First-principles data

| compound | system | theory | result |
|---|---|---|---|
| transition state in the aqueous oxidation of the Si-Si bond of SiH(OSiH3)2-SiH3 (a cluster model of silicon's native oxide) by H2O2 with HCl | 3 further explicit waters, etchant at 1 mol/L, its parts already together, one-step oxidation; at this point: 2 Si-O bonds form, Si-Si breaks, O-O breaks and 3 H transfers | ωB97M-V/SMD//B3LYP-D4 | Si-Si Wiberg bond order (bond to the leaving group) 0.77; intrinsic atomic orbital (IAO) charge on the Si center 1.27 e; IAO charge on the leaving Si 0.33 e; WBI(Si–O, forming) 0.47 |
| first intermediate in the aqueous cleavage of the Si-Si bond of Si(SiH3)2F-SiH3 (a cluster model of silicon) by water (helped by H3PO4) | 3 further explicit waters, etchant at 1 mol/L, associative path; at this point: adduct | ωB97M-V/SMD//B3LYP-D4 | Si-Si Wiberg bond order (bond to the leaving group) 0.79; intrinsic atomic orbital (IAO) charge on the Si center 0.75 e; IAO charge on the leaving Si 0.15 e; Wiberg bond order of the new Si–O bond 0.62 |
| the intermediate in the aqueous cleavage of the Si-Si bond of SiF3-SiH2PH2 (a cluster model of phosphorus-doped silicon) by water | 3 further explicit waters, in pure water, associative path; at this point: adduct | ωB97M-V/SMD//B3LYP-D4 | Si-Si Wiberg bond order (bond to the leaving group) 0.87; intrinsic atomic orbital (IAO) charge on the Si center 1.66 e; IAO charge on the leaving Si 0.27 e; Wiberg bond order of the new Si–O bond 0.66 |
| second transition state in the aqueous oxidation of the Si-Si bond of SiH2F-SiH3 (a cluster model of silicon) by H2O2 with NH3 | 3 further explicit waters, etchant at 1 mol/L, its parts already together, multistep oxidation; at this point: Si-O forms, Si-Si breaks, O-O breaks and H transfer | ωB97M-V/SMD//B3LYP-D4 | Si-Si Wiberg bond order (bond to the leaving group) 0.70; intrinsic atomic orbital (IAO) charge on the Si center 1.08 e; IAO charge on the leaving Si 0.27 e |
| the second transition state in the aqueous cleavage of the Si-Si bond of Si(SiH3)3-SiH3 (a cluster model of silicon) by OH⁻ with N(CH3)4⁺ | 3 further explicit waters, etchant at 1 mol/L, its parts already together, associative path; at this point: Si-Si breaks | ωB97M-V/SMD//B3LYP-D4 | Si-Si Wiberg bond order (bond to the leaving group) 0.53; intrinsic atomic orbital (IAO) charge on the Si center 0.39 e; IAO charge on the leaving Si 0.00 e |
| first transition state in the aqueous cleavage of the Si-Si bond of SiH(OSiH3)(SiH3)-SiH3 (a cluster model of silicon's native oxide) by water (helped by NH3) | 3 further explicit waters, etchant at 1 mol/L, associative path; at this point: Si-O forms and H transfer | ωB97M-V/SMD//B3LYP-D4 | Si-Si Wiberg bond order (bond to the leaving group) 0.96; intrinsic atomic orbital (IAO) charge on the Si center 0.68 e; IAO charge on the leaving Si 0.36 e; WBI(Si–O, forming) 0.16 |
| intermediate in the aqueous cleavage of the Si-Si bond of Si(OH)3-SiH2BH3⁻ (a cluster model of boron-doped silicon) by water | 3 further explicit waters, in pure water, associative path; at this point: adduct | ωB97M-V/SMD//B3LYP-D4 | Si-Si Wiberg bond order (bond to the leaving group) 0.87; intrinsic atomic orbital (IAO) charge on the Si center 1.49 e; IAO charge on the leaving Si 0.20 e |
| the second intermediate in the aqueous cleavage of the Si-Si bond of Si(OSiH3)(SiH3)2-SiH3 (a cluster model of silicon under its native oxide) by HF2⁻ | 3 further explicit waters, etchant at 1 mol/L, associative path; at this point: with the bond broken and a new group on the center | ωB97M-V/SMD//B3LYP-D4 | Si-Si Wiberg bond order (bond to the leaving group) 0.03; intrinsic atomic orbital (IAO) charge on the Si center 1.08 e; IAO charge on the leaving Si -0.24 e; Wiberg bond order of the new Si–F bond 0.58 |
| first transition state in the aqueous oxidation of the Si-Si bond of Si(OH)3-Si(SiH3)(GeH3)2 (a cluster model of SiGe) by HO2⁻ | 3 further explicit waters, etchant at 1 mol/L, multistep oxidation; at this point: Si-O forms and H transfer | ωB97M-V/SMD//B3LYP-D4 | Si-Si Wiberg bond order (bond to the leaving group) 0.83; intrinsic atomic orbital (IAO) charge on the Si center 1.57 e; IAO charge on the leaving Si -0.18 e; WBI(Si–O, forming) 0.24 |
| second transition state for aqueous OH⁻ cleaving the Si-Si bond of the Si model cluster SiH₂(SiH₃)-SiH₃ | 1 further explicit water, etchant at 1 mol/L, associative path; at this point: Si-Si breaks | ωB97M-V/SMD//B3LYP-D4 | Si-Si Wiberg bond order (bond to the leaving group) 0.43; intrinsic atomic orbital (IAO) charge on the Si center 0.70 e; IAO charge on the leaving Si -0.10 e |
| transition state in the aqueous oxidation of the Si-Si bond of SiH(SiH3)2-SiH3 (a cluster model of silicon) by H2O2 with HCl | 3 further explicit waters, etchant at 1 mol/L, its parts already together, one-step oxidation; at this point: 2 Si-O bonds form, Si-Si breaks, O-O breaks and 2 H transfers | ωB97M-V/SMD//B3LYP-D4 | Si-Si Wiberg bond order (bond to the leaving group) 0.72; intrinsic atomic orbital (IAO) charge on the Si center -0.02 e; IAO charge on the leaving Si 0.65 e; WBI(Si–O, forming) 0.16 |